Computed values

Within DFT (r2SCAN), Ca5YbO6 (C2/m, monoclinic) is found to have a number of electrons in occupied 5d states per Yb atom of 1.0, a centre of gravity of the occupied Yb 5d states with respect to the Fermi energy of -5.64 eV, a number of electrons in occupied 4f states per Yb atom of 13.8, a centre of gravity of the occupied Yb 4f states with respect to the Fermi energy of -0.08 eV, a number of electrons in occupied 2p states per O atom of 5.3 and a centre of gravity of the occupied O 2p states with respect to the Fermi energy of -5.28 eV. Within DFT (r2SCAN), ZnGa8Al6 (P-3, trigonal) is found to have a number of electrons in occupied 3p states per Al atom of 2.0 and a centre of gravity of the occupied Al 3p states with respect to the Fermi energy of -4.28 eV. Sn3IrS8 (R-3m, rhombohedral) was studied in r2SCAN+rVV10, where its number of electrons in occupied 5s states per Sn atom equals 1.2, its centre of gravity of the occupied Sn 5s states with respect to the Fermi energy equals -7.62 eV, its number of electrons in occupied 5p states per Sn atom equals 2.0, its number of electrons in occupied 5d states per Ir atom equals 7.4, its centre of gravity of the occupied Ir 5d states with respect to the Fermi energy equals -2.65 eV and its number of electrons in occupied 3p states per S atom equals 4.5. SrLa3Ir8 (R3m) was studied in DFT (r2SCAN), where its number of electrons in occupied 5d states per La atom equals 2.3, its centre of gravity of the occupied La 5d states with respect to the Fermi energy equals -2.95 eV, its number of electrons in occupied 4f states per La atom equals 0.3, its centre of gravity of the occupied La 4f states with respect to the Fermi energy equals -1.88 eV, its number of electrons in occupied 5d states per Ir atom equals 8.0 and its centre of gravity of the occupied Ir 5d states with respect to the Fermi energy equals -2.57 eV. C15H13N5O2 (Pc, monoclinic) was studied in r2SCAN+rVV10, where its number of electrons in occupied 2p states per C atom equals 2.8, its centre of gravity of the occupied C 2p states with respect to the top of the valence band equals -5.34 eV, its number of electrons in occupied 1s states per H atom equals 0.7, its centre of gravity of the occupied H 1s states with respect to the top of the valence band equals -6.38 eV, its number of electrons in occupied 2p states per O atom equals 4.7 and its centre of gravity of the occupied O 2p states with respect to the top of the valence band equals -4.28 eV. Within r2SCAN+rVV10, CaScBi (P4/nmm, tetragonal) is found to have a number of electrons in occupied 3d states per Sc atom of 2.0, a centre of gravity of the occupied Sc 3d states with respect to the Fermi energy of -1.17 eV, a number of electrons in occupied 6s states per Bi atom of 1.7, a centre of gravity of the occupied Bi 6s states with respect to the Fermi energy of -11.32 eV, a number of electrons in occupied 6p states per Bi atom of 4.5 and a centre of gravity of the occupied Bi 6p states with respect to the Fermi energy of -2.85 eV. Within r2SCAN+U+rVV10, Fe2IrCl8 (Cm, monoclinic) is found to have a number of electrons in occupied 3d states per Fe atom of 6.0, a centre of gravity of the occupied Fe 3d states with respect to the top of the valence band of -4.90 eV, a number of electrons in occupied 5d states per Ir atom of 7.4, a centre of gravity of the occupied Ir 5d states with respect to the top of the valence band of -2.49 eV, a number of electrons in occupied 3p states per Cl atom of 5.4 and a centre of gravity of the occupied Cl 3p states with respect to the top of the valence band of -3.09 eV. Within DFT (r2SCAN), SiO2 (P6322) is found to have a number of electrons in occupied 3p states per Si atom of 0.9, a centre of gravity of the occupied Si 3p states with respect to the top of the valence band of -4.73 eV, a number of electrons in occupied 2p states per O atom of 5.2 and a centre of gravity of the occupied O 2p states with respect to the top of the valence band of -2.84 eV. Within DFT (r2SCAN), Y3RhSn2 (Pnma, orthorhombic) is found to have a number of electrons in occupied 5p states per Sn atom of 3.2 and a centre of gravity of the occupied Sn 5p states with respect to the Fermi energy of -2.11 eV. Within DFT (r2SCAN), Au7Sb3 (Immm, orthorhombic) is found to have a number of electrons in occupied 5d states per Au atom of 9.7, a centre of gravity of the occupied Au 5d states with respect to the Fermi energy of -4.52 eV, a number of electrons in occupied 5s states per Sb atom of 1.8, a centre of gravity of the occupied Sb 5s states with respect to the Fermi energy of -9.40 eV, a number of electrons in occupied 5p states per Sb atom of 3.4 and a centre of gravity of the occupied Sb 5p states with respect to the Fermi energy of -3.71 eV. Within DFT (r2SCAN), CuV3O8 (Cm, monoclinic) is found to have a number of electrons in occupied 3d states per Cu atom of 9.4, a centre of gravity of the occupied Cu 3d states with respect to the Fermi energy of -2.05 eV, a number of electrons in occupied 3d states per V atom of 2.9, a centre of gravity of the occupied V 3d states with respect to the Fermi energy of -5.23 eV, a number of electrons in occupied 2p states per O atom of 4.8 and a centre of gravity of the occupied O 2p states with respect to the Fermi energy of -4.67 eV. TiIrTe4 (P2/m, monoclinic) was studied in r2SCAN+rVV10, where its number of electrons in occupied 3d states per Ti atom equals 2.8, its centre of gravity of the occupied Ti 3d states with respect to the Fermi energy equals -2.43 eV, its number of electrons in occupied 5d states per Ir atom equals 8.1, its centre of gravity of the occupied Ir 5d states with respect to the Fermi energy equals -3.05 eV, its number of electrons in occupied 5s states per Te atom equals 1.9 and its centre of gravity of the occupied Te 5s states with respect to the Fermi energy equals -11.52 eV. Within DFT (r2SCAN), ZrTi2NbN4 (P2/m, monoclinic) is found to have a number of electrons in occupied 2p states per N atom of 4.2 and a centre of gravity of the occupied N 2p states with respect to the Fermi energy of -5.60 eV. Within r2SCAN+rVV10, C6H8N2O2 (P-1, triclinic) is found to have a number of electrons in occupied 2p states per C atom of 2.5, a centre of gravity of the occupied C 2p states with respect to the top of the valence band of -5.01 eV, a number of electrons in occupied 1s states per H atom of 0.6, a centre of gravity of the occupied H 1s states with respect to the top of the valence band of -5.42 eV, a number of electrons in occupied 2p states per O atom of 4.7 and a centre of gravity of the occupied O 2p states with respect to the top of the valence band of -3.26 eV. Within r2SCAN+U, RbFePaO4 (Imma, orthorhombic) is found to have a number of electrons in occupied 4p states per Rb atom of 5.9, a centre of gravity of the occupied Rb 4p states with respect to the top of the valence band of -9.22 eV, a number of electrons in occupied 3d states per Fe atom of 6.2, a centre of gravity of the occupied Fe 3d states with respect to the top of the valence band of -3.14 eV, a number of electrons in occupied 6d states per Pa atom of 1.6 and a centre of gravity of the occupied Pa 6d states with respect to the top of the valence band of -3.59 eV. Within DFT (r2SCAN), Zr2Mo3Ge4 (P2_1/c, monoclinic) is found to have a number of electrons in occupied 4p states per Ge atom of 2.8 and a centre of gravity of the occupied Ge 4p states with respect to the Fermi energy of -4.07 eV.